r2SCAN+rVV10 with HSE06 band edges predicts that the TeO₂(101) (P4₁2₁2)/Cs₂P₃(001) (Fmmm) heterojunction has a VBO (TeO₂ relative to Cs₂P₃) of -3.50 eV and a CBO (TeO₂ relative to Cs₂P₃) of -0.76 eV.
r2SCAN+rVV10 with HSE06 band edges gives R-3m Bi2Se3(0001) on Fm-3m Li3Sb(111) a VBO (Bi₂Se₃ relative to Li₃Sb) of -1.39 eV.
r2SCAN+rVV10 with HSE06 band edges predicts that P213 FeSi(100) on Fm-3m SrTe(100) has a VBO (FeSi relative to SrTe) of 0.44 eV and a CBO (FeSi relative to SrTe) of -0.31 eV.
r2SCAN+rVV10 with HSE06 band edges gives the InGaP₂(112) (P-4m2) [zincblende (110)]/AlP(110) (F-43m) heterojunction (remark: not checked against measurements) a VBO (InGaP₂ relative to AlP) of 0.76 eV and a CBO (InGaP₂ relative to AlP) of 0.27 eV.
r2SCAN+rVV10 with HSE06 band edges predicts that R-3m SrCN2(01-12) on P-3m1 SnSe2(0001) has a VBO (SrCN₂ relative to SnSe₂) of 0.59 eV and a CBO (SrCN₂ relative to SnSe₂) of 3.73 eV.
r2SCAN+rVV10 with HSE06 band edges gives Pbam Bi2Al4O9(010) on F-43m ScPdSb(110) a VBO (Bi₂Al₄O₉ relative to ScPdSb) of -2.54 eV and a CBO (Bi₂Al₄O₉ relative to ScPdSb) of 0.92 eV.
r2SCAN+rVV10 with HSE06 band edges gives I23 Bi12SiO20(110) on P-4m2 AlGaAs2(112) [zincblende (110)] a VBO (Bi₁₂SiO₂₀ relative to AlGaAs₂) of -2.03 eV.
HSE06 predicts that the InAs(100) (F-43m)/CdZnTe₂(001) (P-4m2) [zincblende (100)] heterojunction, lattice match 4 (remark: not checked against measurements) has a VBO (InAs relative to CdZnTe₂) of -0.14 eV and a CBO (InAs relative to CdZnTe₂) of -1.38 eV.
r2SCAN+rVV10 with HSE06 band edges gives the Y₂Ti₂O₇(110) (Fd-3m)/BaTiO₃(110) (P4mm) heterojunction a VBO (Y₂Ti₂O₇ relative to BaTiO₃) of -0.12 eV and a CBO (Y₂Ti₂O₇ relative to BaTiO₃) of 1.10 eV.
r2SCAN+rVV10 with HSE06 band edges predicts that the AlGaAs₂(001) (P-4m2) [zincblende (100)]/TiO₂(100) (P4₂/mnm) heterojunction has a VBO (AlGaAs₂ relative to TiO₂) of 2.92 eV and a CBO (AlGaAs₂ relative to TiO₂) of 1.29 eV.
r2SCAN+rVV10 with HSE06 band edges predicts that the CdS(110) (F-43m)/AgLaOS(102) (P4/nmm) heterojunction has a VBO (CdS relative to AgLaOS) of -0.48 eV and a CBO (CdS relative to AgLaOS) of -0.77 eV.
r2SCAN+rVV10 with HSE06 band edges predicts that the Cs₂O(0001) (R-3m)/BiF₃(101) (Pnma) heterojunction has a VBO (Cs₂O relative to BiF₃) of 5.40 eV.
r2SCAN+rVV10 with HSE06 band edges gives C2/c SrSiO3(10-1) on P-3m1 HfS2(0001) a VBO (SrSiO₃ relative to HfS₂) of -2.02 eV and a CBO (SrSiO₃ relative to HfS₂) of 2.59 eV.
r2SCAN+rVV10 with HSE06 band edges predicts that the TlBr(110) (Pm-3m)/CaO₂(001) (I4/mmm) heterojunction has a VBO (TlBr relative to CaO₂) of 0.73 eV and a CBO (TlBr relative to CaO₂) of -2.53 eV.
r2SCAN+rVV10 with HSE06 band edges predicts that the Ba₅Sb₄(100) (Cmce)/CaS(100) (Fm-3m) heterojunction has a VBO (Ba₅Sb₄ relative to CaS) of 1.93 eV and a CBO (Ba₅Sb₄ relative to CaS) of -0.75 eV.
HSE06 predicts that the AgGaSe₂(101) (I-42d)/CuInSe₂(101) (I-42d) heterojunction (remark: not checked against measurements) has a VBO (AgGaSe₂ relative to CuInSe₂) of -0.42 eV and a CBO (AgGaSe₂ relative to CuInSe₂) of 0.24 eV.